Formula  System  Theory  Remark  Switching barrier Eb [meV per formula unit]
wurtzite ZnO with Li on 16.7% of the cation sites and In on 16.7% of the cation sites  stress-free, one quasi-random Zn32Li8In8O48 cell, lowest unconstrained path found for polarization reversal in 48 formula units  r²SCAN+rVV10  not checked against measurements  35.2
wurtzite GaN with Gd on 33.3% of the cation sites  (0001) film at +1% biaxial strain, one quasi-random Ga32Gd16N48 cell, lowest unconstrained path found for polarization reversal in 48 formula units  HSE06 on r²SCAN+rVV10 geometries  not checked against measurements  42.1